First-principles data

[LDA] Cu2CaAsSb in P3m1, no. 156: near-Fermi-level density of states (DOS, window half-width ≈ 0.2 eV) = 0.439 states/eV per atom
[r2SCAN] ZrGe in Pnma, -2.25% biaxial strain in the (001) plane: mean atomic volume = 18.2 Å³ per atom
[PBEsol] Mn6Cd4TeS3Se6 in Pm, no. 6: ρ = 4.816 g/cc, average nearest-neighbor distance = 2.485 Å, a-axis lattice constant = 7.239 Å, unit-cell parameter b = 4.166 Å, lattice constant c = 17.06 Å, conventional unit cell angle β = 98.10 deg
[BEEF-vdW] Ga2PdCo2IrMn2 in P-4m2, no. 115, (001)-plane biaxial strain: -1.2%: calculated bandgap = 0.00 eV
[PBEsol] Ca3Cu7MgZn in R3m: mean atomic volume = 16.5 Å³ per atom
[PET-OMat-S (machine-learned potential)] Y2C3N6 in C2/m, no. 12, (001)-plane biaxial strain: +2.4%: mean atomic volume = 13.5 Å³ per atom
[PET-OMat-S (machine-learned potential)] Sn2CuNi2 in P3m1, no. 156 (remark: without LO-TO splitting): ω_max(Γ) = 253 cm^-1
[r2SCAN] InPt2Zr in P42/mmc, no. 131: ΔEf = -0.80 eV per atom
[LDA] GaRu3 in Pm-3m, no. 221, in the Fe3Ga lattice: near-Fermi-level density of states (DOS, window half-width ≈ 0.2 eV) = 1.038 states/eV per atom, avg. Fermi velocity vF = 3.640 10⁵ m/s
[PBEsol] Pd2Au3In2 in C2/m: calculated bandgap = 0.00 eV
[r²SCAN+rVV10] VNb3Te8 in P-6m2, no. 187: ΔEf = -0.51 eV per atom
[rev-vdW-DF2] SnHf3S7Se in P3m1, no. 156: calculated bandgap = 0.41 eV